## amorphous SiO2 with 4.1 OH per nm², etch step (*O)2SiF(OH) + HF(g) + HF(g) → (*O)2SiF2 + HF(g) + H2O(g) (HF replacing OH, with a second HF as the proton's relay), at a site where one Si atom starts bonded to F at 1.59, O at 1.59, O at 1.61, O at 1.63 Å, 1.45 nm² cell
transition-state theory on ωB97M-V//r2SCAN+rVV10 results
remark: r2SCAN+rVV10 missed its lab check on barriers; one patch of a glass that a learned potential made; one site of one small amorphous model; the products lie above the transition state; the reference surface relaxed to a lower form; the surface is metastable, as it has a lower form
log10 k (k in s⁻¹) at 25 °C, starting from the adsorbed state: 0.7
log10 k (k in s⁻¹) at 250 °C, starting from the adsorbed state: 5.4
log10 k (k in s⁻¹) at 600 °C, starting from the adsorbed state: 7.9